| Compound | Space group | System | Theory | Remark | E_form [eV] |
|---|---|---|---|---|---|
| Ca3Cu2O4Cl2 | I4/mmm, no. 139 | neutral oxygen vacancy (V_O), 44-atom simulation cell, with respect to the elemental phases | LDA | doubtful: it includes the strain energy of another functional's geometry | 3.0 |
| Ge6TeSe5 | Cm | neutral Ge vacancy (site 3 of 4), 36-atom cell, from the pure elements | PBE+rVV10L | doubtful: it includes the strain energy of another functional's geometry | 0.6 |
| CsVBr3 | P6_3/mmc, no. 194 | neutral vanadium vacancy (Vac_V), 30-atom simulation cell, with respect to the elemental phases | PBEsol | not the ground state | -0.9 |
| ordered Ta0.25Nb0.75C | P-6m2, no. 187 | neutral tantalum vacancy (V_Ta), 32-atom simulation cell, with respect to the elemental phases | PBEsol | - | 5.0 |
| MgBe4Au3 | R3, no. 146 | neutral magnesium antisite on the gold site (Mg_Au), 32-atom simulation cell, with respect to the elemental phases | r2SCAN | doubtful: it includes the strain energy of another functional's geometry | 0.8 |
| Al4GeO8 | C2/m | neutral O vacancy (next to 2 Al and 1 Ge), 26-atom cell, from the pure elements | PBEsol+D3(BJ) | doubtful: it includes the strain energy of another functional's geometry | 5.7 |
| In5P2AsSb2 | Cm | neutral In vacancy (next to 1 As and 3 Sb), 30-atom cell, from the pure elements | PET-OMat-S (machine-learned potential) | - | 1.7 |
| VTaC2 | P4/mmm, no. 123 | neutral interstitial nitrogen atom (N_i), 32-atom simulation cell, with respect to the elemental phases | r²SCAN+D3(BJ)+SOC | - | 4.0 |
| HfMoCN | P3m1 | neutral C-on-N antisite, 36-atom cell, from the pure elements | PET-OMat-S (machine-learned potential) | - | 1.8 |
| Y2GeSiO7 | Cm, no. 8 | neutral germanium antisite on the silicon site (Ge_Si), 55-atom simulation cell, with respect to the elemental phases | PBEsol | - | 3.5 |
| ThB6 | Pm-3m, no. 221 | neutral interstitial hydrogen atom (H_i), boron-rich, 28 atoms/cell | MS2 | doubtful: it includes the strain energy of another functional's geometry | 1.0 |
| Pb4SnSe5 | C2/m, no. 12 | neutral tin antisite on the selenium site (Sn_Se) (site 2 of 3), 30-atom simulation cell, with respect to the elemental phases | SevenNet-0 (machine-learned potential) | - | 1.6 |
| α-cristobalite SiO2 | P4_32_12, no. 96 | neutral oxygen vacancy (V_O), silicon-rich, 24 atoms/cell | PBEsol | - | 0.9 |
| YScAlN3 | P3m1, no. 156 | neutral yttrium antisite on the scandium site (Y_Sc), 24-atom simulation cell, with respect to the elemental phases | PBEsol | doubtful: it includes the strain energy of another functional's geometry | 0.7 |
| NbSe2 | - | neutral Se vacancy in a sheet, under +2.4% of biaxial strain in its plane, 36-atom cell, Nb-rich | PBEsol | - | 0.4 |
| β-NaS | P63/mmc | neutral S interstitial, under +1% of biaxial strain in the (0001) plane, 32-atom cell, Na-rich | MACE-MPA-0 (machine-learned potential) | - | 2.4 |
| RuBr3 | P6_3/mcm, no. 193 | neutral ruthenium vacancy (V_Ru), ruthenium-rich, 24 atoms/cell | PBE | doubtful: it includes the strain energy of another functional's geometry | 1.1 |
| PbGe7 | P3m1, no. 156 | neutral lead vacancy (V_Pb), germanium-rich, 32 atoms/cell | SevenNet-0 (machine-learned potential) | - | 0.6 |
| altaite (PbTe) | - | neutral interstitial lithium atom (Li_i), lead-rich, 32 atoms/cell | r²SCAN+rVV10 | doubtful: it includes the strain energy of another functional's geometry | 0.0 |
| InGaZnO4 | R3m, no. 160 | neutral gallium antisite on the zinc site (Ga_Zn), 28-atom simulation cell, with respect to the elemental phases | r2SCAN | doubtful: it includes the strain energy of another functional's geometry | 0.1 |
| ordered GaSe0.625S0.375 | P3m1, no. 156 | neutral selenium vacancy (V_Se) (site 5 of 5), 48-atom simulation cell, with respect to the elemental phases | LDA | doubtful: it includes the strain energy of another functional's geometry | 2.9 |
| BaSe3 | P-42_1m, no. 113 | neutral selenium vacancy (V_Se) (6-fold site), selenium-rich, 32 atoms/cell | optB88-vdW | - | 0.9 |
| CGeSi14 | P-4m2, no. 115 | neutral interstitial lithium atom (Li_i), 32-atom simulation cell, with respect to the elemental phases | SCAN | doubtful: it includes the strain energy of another functional's geometry | 0.3 |
| NbMo | Cmmm | neutral Nb-on-Mo antisite, 32-atom cell, Mo-rich | PBE | - | 0.2 |